First-principles data

At the GGA-PBEsol level, vacancy-compensated Ba-doped Pca2₁ Hf₀.₅Zr₀.₅O₂, Ba on 6.25% of cation sites and vacancies on 3.12% of O sites (biaxially strained (+2%) (111) film, single Hf₁₅Zr₁₅Ba₂O₆₂ SQS, coherent polarization reversal, O-crossing path through Pbcm (cation planes traversed)) (remark: not checked against measurements; the polar phase is strongly distorted) shows a polarization switching barrier of 138.5 meV per formula unit, an E_reversed − E_initial (dopants fixed in place) of 8.5 meV per formula unit and a Psp (half the switching charge along c) of 71.2 μC cm⁻².

According to r²SCAN ΔSCF on r²SCAN+rVV10 geometries, an O atom (bonded to C and Hf) of intact adsorbed Hf(OEt)4 on clean Ru(0001) surface (θ = 0.63 nm⁻²) (remark: its lab check passed, but had no case like this) has an EB(O 1s) (EF = 0, calibrated to one experimental line) of 531.14 eV.

At the r²SCAN on r²SCAN+rVV10 geometries level, the reaction As-Se + H2 → As-H + H-Se of one molecule with one As-Se bond in amorphous As2Se3 (at one 2.52 Å bond picked for a low product, with the attacked As bonded to 3 Se, and the leaving Se to 2 As at an angle of 87° to the bond) (remark: the same calculation in r2SCAN+rVV10 missed its lab check on reaction energies; a learned potential made the glass) shows a ΔEr with respect to the isolated gas molecule and the empty glass host (exothermic if < 0) of 0.22 eV.

At the r²SCAN+rVV10 level, one Ar atom on free-standing monolayer 1H-MoS₂ with two S vacancies, one in each face and as close as they can be (permeation TS) (remark: bonds of the sheet break open; new bonds form within the sheet) shows an energy penalty for distortion of the host sheet of 4.60 eV, a total magnetic moment of 0.00 μ_B, a maximum magnitude of an atomic moment opposed to the main moment, PAW-sphere integrated of 0.46 μ_B and a m_max in the PAW sphere of 0.46 μ_B.

According to r²SCAN molecular dynamics, the recoil ejection of HCl from the surface of hydroxylated monoclinic HfO2(001), with 7.6 bridging OH per nm², then modified (added HCl: 7.6 per nm²) (0 K, 1.06 nm² cell, one trajectory, 0.3624 eV kick of HCl as one unit along the outward surface normal, not covalently bound, Cl outermost) has an out-of-plane translational kinetic energy of the HCl group at time 38.8 fs of 0.28 eV, an out-of-plane translational kinetic energy of the HCl group at time 83.8 fs of 0.19 eV and an out-of-plane translational kinetic energy of the HCl group at time 139.3 fs of 0.12 eV.

According to r²SCAN on HSE06 geometries, the Ga_{Zr}-Nb_{Zr} complex in monoclinic ZrO₂ [P2₁/c] (charge -1, spin 1/2, about C1 symmetry, nucleus: O with 1 Nb at 2.00 Å and 2 Zr at 2.10 to 2.14 Å, 2.0 Å from the atom with the most spin) (remark: the sign means little, as η is near 1) has an electric quadrupole interaction constant eQV_zz/h of O-17 of -1.30 MHz.

According to r²SCAN on HSE06 geometries, N on O's site next to a vacancy of O in theta-Al2O3 [C2/m] (charge 0, spin 1/2, on the O site with 3 Al at a mean 1.83 Å and the O site with 4 Al at a mean 1.93 Å, about Cs symmetry, nucleus: Al with 3 O at 1.75 to 1.78 Å, with the most spin) (remark: this charge is never the stable one) has a ²⁷Al quadrupolar coupling constant of 6.07 MHz and a net unpaired spin inside the atomic Voronoi polyhedron of 0.477 electrons.

At the r²SCAN+rVV10 level, SiHMe3 adsorbed on fluorinated bixbyite In2O3(111), with 3.4 bridging F per nm² (molecular adsorption, coverage 0.56 nm⁻²) (remark: at best metastable, as a reacted form is lower in r2SCAN+rVV10) shows a length of the shortest adsorbate-to-surface H-In bond of 2.05 Å, a largest Si-H bond length change, adsorbed minus free molecule of 0.025 Å and a largest Si-C bond length change, adsorbed minus free molecule of -0.014 Å.

At the rev-vdW-DF2 level, the reaction Al(Me-amd)(C2H5)2* → Al(Me-amd)(C2H5)* + C2H5* on Al/Ru-terminated RuAl(110) (Me-amd: N,N'-dimethylacetamidinate) (remark: this method puts whole depositions too far uphill) shows an energy change of the surface reaction, each species adsorbed on its own of -0.37 eV.

At the optB86b-vdW on r²SCAN geometries level, the point defect Cu_{N} in TaN [P-62m] (rich limits from the elemental reference phases or the onset of spontaneous vacancy formation, neglecting secondary compound phases) (remark: not checked against measurements; may not be converged with the cell's size) shows a solution energy of Cu under Ta-rich conditions, relative to bulk Cu of 4.60 eV and a solution energy of Cu under N-rich conditions, relative to bulk Cu of 7.28 eV.

At the r²SCAN ΔSCF level, Be on Si's site next to P on C's site in 4H-SiC [P63mc] (4H polytype, charge -1, on the Si site with 4 C at 1.89 to 1.90 Å and the C site with 4 Si at 1.89 Å, atom: Be with 3 C at 1.85 to 1.86 Å and 1 P at 2.05 Å, part of the defect) (remark: such values missed their lab check, which had only other elements) shows a Be 1s core-level binding energy shift relative to substitutional Be on the Si site in charge state -2 of 0.19 eV.

At the LC-ωPBE-D3(BJ)/SMD//B3LYP-D4 level, rupture of the Si–O linkage of Si(OH)F₂-OSi(OH)₃ (a molecular model of SiO₂) on attack by HF together with H₃PO₄ in water (reactants plus 3 explicit H2O, preformed etchant complex conc. 1 M, associative mechanism, alt. to lowest path found) (remark: this method missed its lab check) shows an overall free-energy barrier ΔG‡ (25 °C, largest climb from the reactants or any earlier minimum) of 41.2 kJ mol⁻¹.

According to LAK on r²SCAN geometries, an O atom (bonded to 1 In and 3 Zn; 3.33 Å from the defect) at an O vacancy (charge +2; the missing O was bonded to 4 Zn; nearest metals Zn at 2.1 Å, Zn at 2.4 Å, Zn at 2.5 Å, Zn at 3.1 Å and Zn at 3.2 Å) in a-In-Zn-O (cation ratio In:Zn = 1:5) (remark: such values missed their lab check; a learned potential made the glass; includes a lasting rearrangement of the glass) has a ¹⁷O quadrupolar coupling constant C_Q of 1.27 MHz.

According to HSE06 ΔSCF on r²SCAN geometries, the C_{O}-Sr_{Hf} complex in ordered Hf₀.₅Zr₀.₅O₂ [Pc] (polar orthorhombic phase, Hf and Zr in alternate (001) planes, charge 0, on the O site with 2 Zr at 2.04 to 2.16 Å and 1 Hf at 2.13 Å, atom: Sr with 7 O at 2.26 to 2.87 Å, part of the defect) (remark: such values missed their lab check, which had only other elements) has a Sr 3d core-level binding energy shift relative to substitutional Sr on the Hf site in charge state -2 of 0.70 eV.

According to r²SCAN-D4/SMD//B3LYP-D4, the aqueous cleavage of the Si-N bond of SiH(OH)2-NHSiH3 (a cluster model of silicon nitride) by HF with H3PO4 (3 further explicit waters, etchant at 1 mol/L, its parts already together, associative path) (remark: this method missed its lab check; no saddle was found, so a constrained structure stands in for it) has a Gibbs free energy of TS2 (Si–N bond cleavage) relative to the separated reactants at 25 °C of -16.0 kJ mol⁻¹.

At the PBE0-D3(BJ) on r²SCAN+rVV10 geometries level, the reaction Si-O + HCl → Si-Cl + H-O of one molecule with one Si-O bond in a-SiO₂ (normal density, bond-switching model) (a single typical 1.62 Å bond between the attacked Si (bound to 4 O) and the leaving O (bound to 2 Si, bond angle 127°)) (remark: barely checked against measurements; the glass is a bond-switching model; probably about 0.2 eV too low, to judge by coupled cluster on molecules; the highest of 2 saddles) shows a saddle-point energy (isolated molecule + pristine glass taken as zero) of 1.94 eV and a reaction barrier measured from the molecule's most stable state beside the bond of 2.23 eV.